Calculated properties

We ran r2SCAN+rVV10 on the reaction O-Ta(NtBu)(NMe2)2* + H2O → O-Ta(NtBu)(NMe2)(OH)* + HNMe2 (co-reactant's ligand exchange; following O-H* + Ta(NtBu)(NMe2)3 → O-Ta(NtBu)(NMe2)2* + HNMe2; the grafted Ta is bonded to one O of the surface) on low-cristobalite SiO$_2$(101) carrying 4.9 single (Q³) SiOH groups per 100 Å² (A$_{cell}$ = 1.63 nm²) and found that its change in slab dipole per cell along the outward normal from before to after the step, once any volatile product has left is -0.11 e Å.

We ran r2SCAN+rVV10 on the etch step (*Ge)GeH2F + HF(g) → *GeH + GeH2F2(g) (HF breaking the last Ge-Ge back bond) on Ge(111), with one H on each top Ge atom (1.25 nm² cell) and found that its change in outward dipole moment per cell from the initial surface to the transition state is 0.03 e Å, its transition-state Hirshfeld charge of the reacting fluorine atom is -0.24 e, its transition-state Hirshfeld charge of the reacting hydrogen atom is 0.01 e and its dipole moment change Δμ$_z$ per cell (z pointing out of the surface, after minus before the step, any volatile product removed) is 0.09 e Å.

When the etch step (*NH)(*O)Si(OH)2 + H2O(g) → (*O)Si(OH)3 + *NH2 (H2O breaking the Si-N back bond, with a neighbouring group of the surface as the proton's relay; once the site has reacted with 1 H2O) on amorphous Si$_2$N$_2$O surface with 1.7 NH$_2$/nm², 3.4 OH/nm² and 3.4 NH/nm² (at the Si atom initially coordinated to three O at 1.62, 1.63 and 1.66 Å and one N at 1.71 Å, breaking the 1.71 Å bond, 1.18 nm² supercell) is calculated with r2SCAN+rVV10 (remark: its edge-sharing tetrahedra may be unusually reactive; one patch of a glass that a learned potential made; one site of one small amorphous model; the surface is metastable, as it has a lower form), the Δμ$_z$ per cell (surface with adsorbed products − initial surface, z pointing out of the surface) is 0.05 e Å.

When the reaction SnCl3* + H* → SnCl2* + HCl(g) (elimination from an adsorbed fragment; the group's Cl leaves with the other site's H, and its Sn atom bonds to that site) at two bonded surface atoms (Ge-SnCl3 and Ge-H) on otherwise hydrogen-terminated Si(110) surface (A$_{cell}$ = 1.25 nm²) is calculated with r2SCAN+rVV10, the change in slab dipole per cell along the outward normal from before to after the step, once any volatile product has left is 0.16 e Å.

When the etch step F(g) → F (on the site's neighbour Si), with the surface's Si-Si parted (the first reaction of F• near the Si-Si back bond of (*Ge)(*Si)(*SiF)SiF; Ge in place of one of the site's Si neighbours) on (2×1)-reconstructed Si(100) surface with each dimer atom capped by a single F (A$_{cell}$ = 1.18 nm²) is calculated with r2SCAN+rVV10, the Δμ$_z$ per cell (surface with adsorbed products − initial surface, z pointing out of the surface) is -0.14 e Å.

When the reaction O-H* + O-SiCl3* → (O)2SiCl2* + HCl (later ligand exchange; following O-H* + SiCl4 → O-SiCl3* + HCl; the grafted Si is bonded to two O and one OH of the surface) on hydroxylated monoclinic HfO2(001), with 7.6 bridging OH per nm² (1.06 nm² cell) is calculated with r2SCAN+rVV10, the change in slab dipole per cell along the outward normal from before to after the step, once any volatile product has left is 0.28 e Å.

We ran r2SCAN+rVV10 on the etch step *Al + *NH2 + HF(g) → *Al-F + NH3(g) (HF turning NH2 into NH3; once the site has reacted with 1 HF) on AlN(10-10) with all top-layer Al and N atoms singly terminated by OH and H, respectively (A$_{cell}$ = 0.93 nm²) (remark: the surface is metastable, as it has a lower form) and found that its dipole moment change Δμ$_z$ per cell (z pointing out of the surface, after minus before the step, any volatile product removed) is -0.11 e Å.

We ran r2SCAN+rVV10 on the etch step *AlCl2 + HCl(g) → *AlCl2-Cl + H (on 1 O) (HCl splitting its H-Cl bond; once the site has reacted with 2 HCl) on bare a-Al$_2$O$_3$ (at a site with one Al that starts bonded to O at 1.84, O at 1.87, O at 1.90, Cl at 2.12 and Cl at 2.39 Å, 1.11 nm² cell) (remark: one patch of a glass that a learned potential made) and found that its Δμ$_z$ per cell (surface with adsorbed products − initial surface, z pointing out of the surface) is -0.01 e Å.

We ran r2SCAN+rVV10 on the etch step ClF3(g) → ClF2 (on a further N) + F (on the site's own Si), with none of the surface's bonds parted (the first reaction of ClF3 near the Si-N back bond of (*N)SiF3; once the site has reacted with 2 HF) on amorphous Si$_3$N$_4$ with surface concentrations [F] = 4.3 nm⁻² and [NH] = 4.3 nm⁻² (initial Si coordination: F at 1.57, F at 1.58, F at 1.58, N at 1.67 Å, lateral cell area 1.16 nm²) (remark: its edge-sharing tetrahedra may be unusually reactive; one patch of a glass that a learned potential made; one site of one small amorphous model; the product is barely a minimum; the surface is metastable, as it has a lower form) and found that its Δμ$_z$ per cell (surface with adsorbed products − initial surface, z pointing out of the surface) is -0.62 e Å.

We ran r2SCAN+rVV10 on the reaction NH2* + HCOOH → O2CH* + NH3 (surface group's replacement) on GaN(10-10) passivated with one NH$_2$ group per top-layer Ga and one H atom per top-layer N (A$_{cell}$ = 0.99 nm²) (remark: the saddle covers only a later part of the step) and found that its change in outward dipole moment per cell from the initial surface to the transition state is -0.07 e Å.

When the etch step SF4(g) → F (on 2 Zn) + SF3 (on 1 O) (SF4 breaking its S-F bond) on bare (10-10) surface of wurtzite ZnO (A$_{cell}$ = 1.34 nm²) is calculated with r2SCAN+rVV10 (remark: the saddle covers only a later part of the step), the change in outward dipole moment per cell from the initial surface to the transition state is -0.43 e Å.

We ran r2SCAN+rVV10 on the reaction O-H* + AlCl3 → O-AlCl2* + HCl (first ligand exchange) on monoclinic ZrO$_2$(-111) bearing 2.3 terminal OH, 2.3 bridging OH and 2.3 H$_2$O per nm² (hydroxylated) (A$_{cell}$ = 1.33 nm²) (remark: other bonds change too) and found that its change in outward dipole moment per cell from the initial surface to the transition state is -0.75 e Å, its E$_{HOMO}$ − E$_{vac}$ of the slab after the reaction step with any gaseous product removed is -7.12 eV, its E$_{LUMO}$ − E$_{vac}$ of the slab after reaction, with any gaseous byproduct removed is -2.87 eV and its change in slab dipole per cell along the outward normal from before to after the step, once any volatile product has left is -0.50 e Å.

When the etch step *GaCl + HCl(g) → *GaCl-Cl + H (on 1 As), where Cl is shared with Ga (HCl splitting its H-Cl bond; once the site has reacted with 1 HCl) on bare (110) surface of GaAs (A$_{cell}$ = 1.35 nm²) is calculated with r2SCAN+rVV10 (remark: the molecule first splits at other atoms; the saddle covers only a later part of the step), the change in outward dipole moment per cell from the initial surface to the transition state is -0.04 e Å.

We ran r2SCAN+rVV10 on the etch step *In + *OH + HF(g) → *In-F + H2O(g) (HF turning OH into H2O; once the site has reacted with 1 HF) on bare bixbyite In2O3(111) (1.78 nm² cell) and found that its dipole moment change Δμ$_z$ per cell (z pointing out of the surface, after minus before the step, any volatile product removed) is -0.26 e Å.

When the etch step *Sn + *OH + HCl(g) → *Sn-Cl + H2O(g) (HCl turning OH into H2O; once the site has reacted with 1 HCl) on bare rutile SnO$_2$(110) slab (A$_{cell}$ = 1.29 nm²) is calculated with r2SCAN+rVV10 (remark: sensitive to the slab's thickness), the dipole moment change Δμ$_z$ per cell (z pointing out of the surface, after minus before the step, any volatile product removed) is -0.33 e Å.